formula & symmetry & case & method & remark & log10 P (permeability in atoms/m/s, T = 100 °C) & log10 P (permeability in atoms/m/s, T = 400 °C) & log10 P (permeability in atoms/m/s, T = 800 °C) \\
\hline
titanium diboride (TiB$_{2}$) & P6/mmm & diffusion of interstitial F, in the (001) plane, along the fastest direction, HF and H$_{2}$ at 1 bar each, hypothetical dilute solid solution with no compound phases & r2SCAN + harmonic transition-state theory & not checked against measurements & -86.5 & -40.1 & -18.5 \\